With DFT-r2SCAN, we obtain for decohesion at a (10-10) layer of scandium atoms substituting for gallium in GaN (P6_3mc) (wurtzite (B4), planar density of Sc: 1.51 at./nm² (1 per 4 planar primitive cells), electrically neutral cell, cut through the 1.84 Å interlayer gap, termination: Ga and N on both sides, Sc on the relaxed post-cleavage surface) a Sc Bader charge of 1.86 e, a closest Sc-N contact of 1.931 Å and a z(Sc) − z(topmost host atom) of 0.22 Å.
Calculations on Sc on the Si site in Ni2Si (Pnma) with DFT-r2SCAN yield a Sc Bader charge of 1.47 e, a local magnetic moment on Sc of 0 μ_B, a defect relaxation volume of 7.8 Å3, a closest Sc-Ni contact of 2.43 Å and a closest Sc-Si contact of 3.01 Å.
With DFT-r2SCAN, we obtain for Sc on the Ru site in Ru2Al3 (I4/mmm) a Sc Bader charge of 1.33 e, a local magnetic moment on Sc of 0 μ_B, a defect relaxation volume of 9.6 Å3, a closest Sc-Ru contact of 2.65 Å and a closest Sc-Al contact of 2.74 Å.
Calculations on vacancy-assisted Sc migration in Ag (Fm-3m) (occupying the Ag lattice site, associated with a missing Ag atom) with DFT-r2SCAN yield a Bader charge on Sc at the saddle point of 1.61 e, a μ(Sc) at the transition state of 0 μ_B, a V_rel (saddle point) of 0.9 Å3 and a shortest Sc-Ag interatomic distance at the saddle point of 2.87 Å.
Calculations on Sc migration by the vacancy mechanism in NiSi (Pnma) (on Ni's site, paired with a vacancy of Ni, axes b < a < c) with DFT-r2SCAN yield a Bader charge on Sc at the saddle point of 1.45 e, a μ(Sc) at the transition state of 0 μ_B, a V_rel (saddle point) of 13.2 Å3, a shortest Sc-Si interatomic distance at the saddle point of 2.51 Å and a shortest Sc-Ni interatomic distance at the saddle point of 2.65 Å.